Calculated properties

Within DFT (PBEsol), tetragonal Ni4MnFe3 [I4/mmm] is found to have a N(E) within ~0.2 eV of EF of 0.942 states/eV per atom, a degree of spin polarisation around EF of -32.72 % and a highest spin moment of any atom of 2.993 Bohr magnetons.
Ta3SbN4O4 [Cm] was studied in CHGNet 0.3.0 (machine-learned potential), where its compression modulus equals 175 GPa.